Computed values

amorphous SiO2 surface with OH at an areal density of 4.1 nm⁻², O atom (in C2H7O3Si; bonded to C and Si) of the adsorbed product of the step O-Si(OMe)3* + H2O → O-Si(OH)(OMe)2* + MeOH (earlier: Si(OMe)4 binds at O-H and loses OMe as MeOH), coverage = 0.69/nm2 by HSE06 ΔSCF on r2SCAN+rVV10 geometries (remark: not checked against measurements; one small patch, and a learned potential made the glass; the surface is metastable, as it has a lower form; the product may have lower forms) → core-level O 1s binding-energy shift (relative to O bonded to C and Si in gaseous Si(OMe)4) 0.03 eV
hydroxylated α-Al2O3(0001) slab carrying 15.3 bridging OH groups per square nanometer of surface, O atom (in a molecule with no bond to the surface; bonded to C; one of 2 alike) of intact adsorbed CoCp(CO)2, coverage = 0.73/nm2 by r2SCAN ΔSCF on r2SCAN+rVV10 geometries (remark: not checked against measurements) → core-level O 1s binding-energy shift (relative to O bonded to C in gaseous CoCp(CO)2) -0.70 eV, initial-state part of the O 1s shift (relative to O bonded to C in gaseous CoCp(CO)2) 0.11 eV, final-state (screening) part of the O 1s shift (relative to O bonded to C in gaseous CoCp(CO)2) -0.81 eV
amorphous SiO2 on amorphous InGaZnO4, O atom (bonded to 1 Zn at 1.99 Å and 2 In at 2.04 Å; 3.5 Å from the defect's centre; 1.2 Å into the amorphous InGaZnO4 from the interface) at an O vacancy with added H (charge +1; 1.3 Å into the amorphous SiO2 from the interface) in a stack by PBEsol ΔSCF on HSE06 geometries (remark: atoms' shifts narrowly missed their lab check; one small model of the interface; includes a wider rearrangement of the stack; atoms move off their sites; the passivant doesn't stay bonded at the defect; a lower structure may be missing) → core-level O 1s binding-energy shift (relative to the same atom without the defect) 0.05 eV, initial-state part of the O 1s shift (relative to the same atom without the defect) 0.23 eV, final-state (screening) part of the O 1s shift (relative to the same atom without the defect) -0.18 eV
amorphous Ga-Zn oxide (Ga:Zn = 5:1), O atom (neighbours Ga at 1.84 Å (which has 4 O), Ga at 1.88 Å (5 O), Ga at 1.93 Å (5 O)), defect-free, quenched sample 8 by r2SCAN ΔSCF (remark: not checked against measurements; a learned potential made the glass) → core-level O 1s binding-energy shift (relative to its element's mean in the defect-free film) -0.21 eV
fluorinated rutile SnO2(110), with 4.7 terminal F and 4.7 bridging F per nm², O atom (in Cl2MoO2; bonded to Mo, and to Sn of the surface) of reacted MoO2Cl2 (turned into Cl2FMoO2 (with F from the slab, on F and Sn)), coverage 0.78 per nm² by HSE06 ΔSCF on r2SCAN+rVV10 geometries (remark: not checked against measurements; other products may be lower) → core-level O 1s binding-energy shift (relative to O bonded to Mo in gaseous MoO2Cl2) -1.26 eV
amorphous ZrO2 on an amorphous SiO2 substrate, O atom (bonded to 2 Zr at 1.90 to 2.00 Å with an angle of 120°; 2.4 Å from the defect's centre; 0.2 Å into the amorphous SiO2 from the interface) at interstitial H (charge -1; 2.5 Å into the amorphous SiO2 from the interface) in a stack by HSE06 ΔSCF (remark: atoms' shifts narrowly missed their lab check; one small model of the interface; includes this model's interface dipole) → core-level O 1s binding-energy shift (relative to the mean line inside the amorphous ZrO2 without the defect) -1.08 eV
aminated monoclinic HfO2(001) slab with 3.8 NH2 and 3.8 OH per nm², both in bridge sites, O atom (bonded to O, and to N of the surface) of intact adsorbed O3, coverage = 0.95/nm2 by HSE06 ΔSCF on r2SCAN+rVV10 geometries (remark: not checked against measurements; the surface is metastable, as it has a lower form; at best metastable, as a reacted form is lower; a bond of the surface opens; less sure, as electrons probably drifted into a level that the hole pulls down) → core-level O 1s binding-energy shift (relative to O bonded to O in gaseous O3) -3.12 eV
(001)-oriented anatase TiO2 after surface hydroxylation (4.7 × 10¹⁴ terminal OH groups/cm²), O atom (bonded to C, and to Ti of the surface) of intact adsorbed EtCOOH, coverage = 0.78/nm2 by PBEsol ΔSCF on r2SCAN+rVV10 geometries (remark: not checked against measurements; the real surface's full reconstruction is left out) → core-level O 1s binding-energy shift (relative to O bonded to C in gaseous EtCOOH) -0.40 eV
amorphous ternary oxide containing gallium and zinc in a mole ratio of 2 to 1, O atom (neighbours Ga at 1.84 Å (which has 4 O), Ga at 1.95 Å (3 O), Zn at 2.03 Å (4 O), Zn at 2.38 Å (5 O); 3.26 Å from the defect) at an O vacancy (charge 0; the missing O was bonded to 2 Ga and 1 Zn; nearest metals Ga at 1.5 Å, Ga at 1.5 Å, Zn at 2.3 Å, Ga at 2.9 Å and Ga at 3.3 Å) by HSE06 ΔSCF on r2SCAN geometries (remark: not checked against measurements; a learned potential made the glass) → core-level O 1s binding-energy shift (relative to its element's mean in the defect-free film) -0.14 eV
SiO2 on (001)-oriented Si with 1.5% compressive biaxial strain applied, O atom (bonded to 2 Si at 1.60 to 1.62 Å with an angle of 146°; 3.3 Å from the defect's centre; 4.3 Å into the amorphous SiO2 from the other interface) at interstitial H (charge -1; 5.1 Å into the amorphous SiO2 from the interface) in a stack by r2SCAN ΔSCF on HSE06 geometries (remark: atoms' shifts narrowly missed their lab check; one small model of the interface) → core-level O 1s binding-energy shift (relative to the same atom without the defect) -0.84 eV
bare Al(111) surface, O atom (bonded to N, and to Al of the surface) of intact adsorbed NO, coverage = 0.91/nm2 by RPBE ΔSCF on r2SCAN+rVV10 geometries (remark: not checked against measurements; at best metastable, as a reacted form is lower) → core-level O 1s binding-energy shift (relative to O bonded to 2 H in gaseous H2O, after adding the adsorbate-free surface's work function) -5.56 eV
bare Mo(110), O atom (bonded to N, and to Mo of the surface) of intact adsorbed Co(CO)3(NO), coverage 0.89 per nm² by r2SCAN ΔSCF on r2SCAN+rVV10 geometries (remark: not checked against measurements) → core-level O 1s binding-energy shift (relative to O bonded to N in gaseous Co(CO)3(NO), after adding the adsorbate-free surface's work function) -5.10 eV, initial-state part of the O 1s shift (relative to O bonded to N in gaseous Co(CO)3(NO), after adding the adsorbate-free surface's work function) -2.24 eV, final-state (screening) part of the O 1s shift (relative to O bonded to N in gaseous Co(CO)3(NO), after adding the adsorbate-free surface's work function) -2.86 eV
amorphous ternary oxide containing gallium and zinc in a mole ratio of 1 to 5, O atom (neighbours Zn at 1.89 Å (which has 4 O), Ga at 1.90 Å (5 O), Zn at 1.94 Å (4 O); 3.5 Å from the defect) at an O vacancy (charge 0; the missing O was bonded to 1 Ga and 3 Zn; nearest metals Zn at 1.6 Å, Ga at 1.6 Å, Zn at 2.4 Å, Zn at 2.4 Å and Ga at 3.2 Å) by r2SCAN ΔSCF (remark: not checked against measurements; a learned potential made the glass) → core-level O 1s binding-energy shift (relative to its element's mean in the defect-free film) -0.45 eV
amorphous Al2O3 on amorphous In3GaZn2O8, O atom (bonded to 2 Ga at 1.81 to 1.86 Å and 1 Zn at 1.96 Å; 4.5 Å from the defect's centre; 2.3 Å into the amorphous In3GaZn2O8 from the interface) at an O vacancy with added NH (charge 0; 1.1 Å into the amorphous In3GaZn2O8 from the interface) in a stack by HSE06 ΔSCF (remark: atoms' shifts narrowly missed their lab check; one small model of the interface) → core-level O 1s binding-energy shift (relative to the same atom without the defect) 0.06 eV
amorphous In-Zn oxide (In:Zn = 1:2), O atom (neighbours Zn at 1.94 Å (which has 4 O), Zn at 1.96 Å (3 O), In at 2.26 Å (5 O), In at 2.32 Å (6 O); 2.61 Å from the defect) at an O vacancy holding one H (charge +1; as H on metal; the missing O was bonded to 4 Zn; nearest metals Zn at 1.9 Å, Zn at 1.9 Å, Zn at 2.0 Å, Zn at 2.5 Å and Zn at 3.5 Å) by r2SCAN ΔSCF (remark: not checked against measurements; a learned potential made the glass; without the cell's charged background, about 0.2 eV higher per unit of positive charge) → core-level O 1s binding-energy shift (relative to its element's mean in the defect-free film) 0.18 eV
m-ZrO2, pair made of O-site Cl and an O vacancy, charge +1, on the O site with 3 Zr at 2.05 to 2.16 Å, atom: O with 4 Zr at 2.06 to 2.31 Å, 4.4 Å from the defect by PBEsol ΔSCF on r2SCAN geometries (remark: such values missed their lab check) → core-level O 1s binding-energy shift (relative to the same site in the perfect crystal) 0.51 eV, core-level O 1s binding-energy shift (relative to the mean over O's sites in the perfect crystal) 0.73 eV
bare W(110) surface, O atom (bonded to C, and to 2 W of the surface; one of 2 alike) of intact adsorbed CoCp(CO)2, coverage = 0.88/nm2 by PBEsol ΔSCF on r2SCAN+rVV10 geometries (remark: not checked against measurements; at best metastable, as a reacted form is lower) → core-level O 1s binding-energy shift (relative to O bonded to C in gaseous CoCp(CO)2, after adding the adsorbate-free surface's work function) -2.66 eV
a-InGaZnO (In:Ga:Zn = 2:3:1), O atom (neighbours Ga at 1.82 Å (which has 4 O), Ga at 1.93 Å (5 O), In at 2.19 Å (5 O), Zn at 2.31 Å (5 O); 2.58 Å from the defect) at an O vacancy (charge +2; the missing O was bonded to 2 In, 1 Ga and 1 Zn; nearest metals In at 2.3 Å, Zn at 2.3 Å, In at 2.9 Å, Ga at 2.9 Å and Ga at 3.4 Å) by HSE06 ΔSCF on r2SCAN geometries (remark: not checked against measurements; a learned potential made the glass; without the cell's charged background, about 0.2 eV higher per unit of positive charge) → core-level O 1s binding-energy shift (relative to its element's mean in the defect-free film) -0.04 eV
amorphous HfO2 on monolayer WSe2, O atom (bonded to 3 Hf at 1.98 to 2.24 Å; 2.0 Å from the defect's centre; 1.4 Å into the amorphous HfO2 from the interface) at an O vacancy (charge +2; 1.5 Å into the amorphous HfO2 from the interface) in a stack by r2SCAN ΔSCF on HSE06+D3(BJ) geometries (remark: atoms' shifts narrowly missed their lab check; one small model of the interface; includes a wider rearrangement of the stack) → core-level O 1s binding-energy shift (relative to the same atom without the defect) 1.55 eV
a-InGaZnO (In:Ga:Zn = 1:4:1), O atom (neighbours Ga at 1.91 Å (which has 5 O), Ga at 1.97 Å (6 O), Ga at 2.02 Å (5 O), Zn at 2.17 Å (5 O)), defect-free quenched configuration #7 by r2SCAN ΔSCF (remark: not checked against measurements; a learned potential made the glass) → core-level O 1s binding-energy shift (relative to its element's mean in the defect-free film) -0.67 eV
amorphous In-Ga oxide (In:Ga = 1:2), O atom (neighbours Ga at 1.86 Å (which has 5 O), Ga at 1.93 Å (5 O), In at 2.44 Å (6 O); 2.87 Å from the defect) at an O vacancy (charge +2; the missing O was bonded to 1 In and 2 Ga; nearest metals Ga at 2.1 Å, Ga at 2.4 Å, Ga at 2.8 Å, In at 3.2 Å and Ga at 3.4 Å) by LAK ΔSCF on r2SCAN geometries (remark: not checked against measurements; a learned potential made the glass; includes a lasting rearrangement of the glass; without the cell's charged background, about 0.2 eV higher per unit of positive charge) → core-level O 1s binding-energy shift (relative to its element's mean in the defect-free film) -0.58 eV
clean (10-10) surface of GaN, O atom (in O4Ru; bonded to Ru, and to N of the surface) of reacted RuO4 (split into O3Ru (on Ga and N) and O (on Ga)), coverage = 1.01/nm2 by HSE06 ΔSCF on r2SCAN+rVV10 geometries (remark: not checked against measurements; other products may be lower; less sure, as electrons probably drifted into a level that the hole pulls down) → core-level O 1s binding-energy shift (relative to O bonded to Ru in gaseous RuO4) -1.93 eV
α-SnO, pair made of Sn-site K and an O vacancy, charge +1, atom: O with 3 Sn at 2.13 to 2.18 Å and 1 K at 2.62 Å, 2.6 Å from the defect by HSE06 ΔSCF on r2SCAN geometries (remark: such values missed their lab check) → core-level O 1s binding-energy shift (relative to the perfect crystal) -0.13 eV
amorphous HfO2 on an amorphous InGaZnO4 substrate, O atom (bonded to 1 H at 0.97 Å, 1 Zn at 2.04 Å and 2 In at 2.12 to 2.32 Å; bonded to the added H; 5.4 Å into the amorphous InGaZnO4 from the interface) at interstitial H (charge +1; 5.8 Å into the amorphous InGaZnO4 from the interface) in a stack by PBEsol ΔSCF on HSE06 geometries (remark: atoms' shifts narrowly missed their lab check; one small model of the interface) → core-level O 1s binding-energy shift (relative to the mean line inside the amorphous InGaZnO4 without the defect) 1.87 eV, initial-state part of the O 1s shift (relative to the mean line inside the amorphous InGaZnO4 without the defect) 1.22 eV, final-state (screening) part of the O 1s shift (relative to the mean line inside the amorphous InGaZnO4 without the defect) 0.65 eV